1. Pt₃Ti₅ [No. 65]: MACE-MPA-0 (machine-learned potential) formation energy -0.73 eV atom⁻¹
2. Cu₃NiTe₄ [No. 215]: LDA (remark: doubtful: it includes the strain energy of another functional's geometry) formation energy 0.05 eV atom⁻¹
3. CaCoRuSi₂ [No. 119]: MS-B86bl (remark: doubtful: it includes the strain energy of another functional's geometry) formation energy -0.57 eV atom⁻¹
4. AlAs₈Ga₄In₃ [No. 6]: HSE06 formation energy -0.42 eV atom⁻¹
5. MgN₂Ti [No. 62]: optB88-vdW (remark: doubtful: it includes the strain energy of another functional's geometry) formation energy -1.76 eV atom⁻¹
6. Sc₃Sn₅ [No. 189]: MS2 (remark: doubtful: it includes the strain energy of another functional's geometry) formation energy -0.47 eV atom⁻¹
7. Ca4AgPd3Zn2 [C2]: PET-OMat-S (machine-learned potential) formation energy -0.59 eV atom⁻¹
8. CdHg₃Te₅Zn [No. 44]: PBEsol formation energy -0.23 eV atom⁻¹
9. InRh₂Ta₂ [No. 139]: LDA (remark: doubtful: it includes the strain energy of another functional's geometry) formation energy -0.40 eV atom⁻¹
10. In₂Se₆Ta₃ [No. 155]: HSE06 (remark: doubtful: it includes the strain energy of another functional's geometry) formation energy -0.81 eV atom⁻¹
11. Fr2ScAgCl6 [Fm-3m]: MS1 formation energy -1.89 eV atom⁻¹
12. HfSSe₃Te₂Zr₂ [No. 8]: SevenNet-l3i5 (machine-learned potential) (remark: doubtful: it includes the strain energy of another functional's geometry) formation energy -1.20 eV atom⁻¹